Calculated properties

1. SiO2(101) (α-cristobalite, single SiOH: 4.9 nm⁻²), adsorbed product of the step O-VO(OiPr)2* + H2O → O-V(OH)2(OiPr)2* (earlier: VO(OiPr)3 binds at O-H and loses OiPr as iPrOH), coverage 0.61 per nm²: r2SCAN on r2SCAN+rVV10 geometries (remark: the product may have lower forms) shift of the vacuum level by the adsorbate (relative to the adsorbate-free surface) -0.43 eV
2. amorphous phase of In-Ga-Zn-O with 1:3:6 cation stoichiometry, O atom (of a hydroxyl; neighbours Zn at 2.01 Å (which has 4 O), Zn at 2.01 Å (4 O), Ga at 2.03 Å (5 O); H at 0.997 Å; 1.0 Å from the defect) at interstitial H (charge +1; as a hydroxyl; nearest metals Zn at 2.3 Å, Zn at 2.4 Å, Ga at 2.5 Å, Zn at 2.6 Å and Ga at 2.7 Å): LAK with a full core hole on r2SCAN geometries (remark: such values missed their lab check; a learned potential made the glass) shift of the onset of the O K-edge absorption (relative to the same atom without the defect) 1.91 eV, shift of the centroid of the O K-edge absorption (relative to the same atom without the defect) 0.78 eV